With DFT-LDA, we obtain for cadmium mercury zinc sulfide (Cd₂HgZnS₄) in #156 a hole mass (harmonic mean over directions) of 0.220 m_e.

Calculations on Al₆P₂AsSb₃ in #156 with DFT (PBEsol) (remark: doubtful: the gap is so narrow that the bands may be inverted) yield a hole mass (harmonic mean over directions) of 0.275 m_e.

Calculations on lutetium rhodium fluoride (LuRhF₆) in #148 with N12 (remark: doubtful) yield a hole mass (harmonic mean over directions) of 4.813 m_e.

Calculations on ScInCl₄Br₂ in #5 with MS0 (remark: doubtful) yield a hole mass (harmonic mean over directions) of 2.038 m_e.

With DFT (PBEsol), we obtain for lanthanum yttrium tantalum oxide (LaYTa₂O₈) in #3 a hole mass (harmonic mean over directions) of 2.039 m_e, a shear modulus (Hill average) of 67.34 GPa, a Young's modulus (Hill average) of 175.6 GPa, a Poisson's ratio (Hill average) of 0.304 and a longitudinal speed of sound in a polycrystal of 5.555 km/s.

With mBJ, we obtain for AuPO4 in I-4 (remark: doubtful) a hole mass (harmonic mean over directions) of 3.923 m_e.

With DFT (PBEsol), we obtain for Ba₂Sr₂P₂O in #139 a hole mass (harmonic mean over directions) of 0.262 m_e, a shear modulus (Hill average) of 30.64 GPa, a Young's modulus (Hill average) of 76.55 GPa, an elastic constant C11 of 109.6 GPa and an elastic constant C12 of 23.89 GPa.

Calculations on ScLiSTe in #166 with DFT (PBEsol) yield a hole mass (harmonic mean over directions) of 1.080 m_e, a shear modulus (Hill average) of 18.17 GPa, a Young's modulus (Hill average) of 48.87 GPa, an elastic constant C11 of 71.78 GPa and an elastic constant C12 of 49.10 GPa.

Calculations on HgI2Cl in P1 with rVV10 (remark: doubtful) yield a hole mass (harmonic mean over directions) of 1.750 m_e.

With r2SCAN+D3(BJ), we obtain for Al₂SeSI₂ in #2 (remark: doubtful) a hole mass (harmonic mean over directions) of 0.843 m_e.

With mBJ, we obtain for CsAlC2O6 in R-3 (remark: doubtful) a hole mass (harmonic mean over directions) of 6.512 m_e.

Calculations on Al₄NAs₂P in #82 with DFT-LDA (remark: doubtful) yield a hole mass (harmonic mean over directions) of 1.017 m_e.

Calculations on zinc silicate (Zn₂SiO₄) in #121 with r2SCAN+D3(BJ)-ATM yield a hole mass (harmonic mean over directions) of 1.758 m_e.

Calculations on silver zinc hafnium telluride (Ag₂ZnHfTe₄) in #121 with r2SCAN meta-GGA yield a hole mass (harmonic mean over directions) of 0.888 m_e.

With TASK, we obtain for Ba₂Ag₂SeTeF₂ in #99 a hole mass (harmonic mean over directions) of 0.723 m_e.

With DFT (PBEsol), we obtain for Ba₂PbSnSe₃S in #6 (remark: doubtful) a hole mass (harmonic mean over directions) of 0.386 m_e.

With r2SCAN meta-GGA, we obtain for strontium hexafluorogermanate (SrGeF₆) in #225 (remark: doubtful: two programs disagree under PBEsol) a hole mass (harmonic mean over directions) of 6.630 m_e.

With r2SCAN meta-GGA, we obtain for Li2CdSnTe3Se in Cm a hole mass (harmonic mean over directions) of 0.414 m_e, a highest zone-centre vibration of the computed cell of 345.8 cm⁻¹ and an energy of mixing from Li2CdSnTe4 and Li2CdSnSe4 in the I-42m structure of 4.670 meV/atom.

With TASK, we obtain for Cu2CdSiSe3Te in Cm a hole mass (harmonic mean over directions) of 0.456 m_e.

Calculations on yttrium scandium gold oxide (Y₂ScAu₃O₆) in #12 with vdW-DF2 (remark: doubtful) yield a hole mass (harmonic mean over directions) of 0.536 m_e.

Calculations on CuAgGa2S2Se2 in P1 with mBJ yield a hole mass (harmonic mean over directions) of 0.682 m_e.

Calculations on rubidium zinc arsenide (RbZnAs) in #194 with vdW-DF-cx yield a hole mass (harmonic mean over directions) of 0.079 m_e, a shear modulus (Hill average) of 20.18 GPa, a Young's modulus (Hill average) of 49.34 GPa, an elastic constant C11 of 91.50 GPa and an elastic constant C12 of 30.34 GPa.

Calculations on Cu₂CdSiS₂Te₂ in #42 with HISS+SOC yield a hole mass (harmonic mean over directions) of 0.429 m_e.

Calculations on silver tin chloride (Ag₂SnCl₆) in #148 with r2SCAN+SOC (remark: doubtful) yield a hole mass (harmonic mean over directions) of 4.340 m_e.

Calculations on Ga₄AlP₄Sb in #44 with DFT (PBEsol) yield a hole mass (harmonic mean over directions) of 0.304 m_e, a shear modulus (Hill average) of 45.89 GPa, a Young's modulus (Hill average) of 114.6 GPa, a Poisson's ratio (Hill average) of 0.249 and a Vickers hardness (empirical estimate) of 6.929 GPa.

With DFT (PBEsol), we obtain for cesium sodium lithium telluride (CsNaLi₂Te₂) in #99 a hole mass (harmonic mean over directions) of 0.708 m_e, a shear modulus (Hill average) of 6.73 GPa, a Young's modulus (Hill average) of 17.77 GPa, an elastic constant C11 of 38.25 GPa and an elastic constant C12 of 2.86 GPa.

With r2SCAN meta-GGA, we obtain for MoIn₂SbO₈ in #65 (remark: not the ground state) a hole mass (harmonic mean over directions) of 0.957 m_e and a largest spin moment on one atom of 0.591 μB.

Calculations on Cs2Rb2Au2HCl in P2/m with HISS yield a hole mass (harmonic mean over directions) of 0.708 m_e, a shear modulus (Hill average) of 5.48 GPa, a Young's modulus (Hill average) of 13.97 GPa, a highest zone-centre vibration of the computed cell of 504.0 cm⁻¹, an energy of mixing from Cs4Au2HCl and Rb4Au2HCl in the P2/m structure of 3.174 meV/atom and a Poisson's ratio (Hill average) of 0.274.

With TASK, we obtain for thallium strontium lead selenide (Tl₂SrPb₂Se₄) in #12 a hole mass (harmonic mean over directions) of 1.352 m_e.

With r2SCAN meta-GGA, we obtain for rubidium calcium thorium selenide (Rb₂CaThSe₄) in #10 (remark: doubtful) a hole mass (harmonic mean over directions) of 1.220 m_e.

Calculations on Mn₂CdHgS₃Se in #6 with r2SCAN meta-GGA (remark: not the ground state) yield a hole mass (harmonic mean over directions) of 0.286 m_e and a largest spin moment on one atom of 4.418 μB.

With DFT (PBEsol), we obtain for LaY3In4O12 in Pm a hole mass (harmonic mean over directions) of 1.147 m_e, a shear modulus (Hill average) of 56.25 GPa, a Young's modulus (Hill average) of 150.7 GPa, a highest zone-centre vibration of the computed cell of 605.7 cm⁻¹, an energy of mixing from LaInO3 and YInO3 in the Pnma structure of 4.982 meV/atom and a Poisson's ratio (Hill average) of 0.340.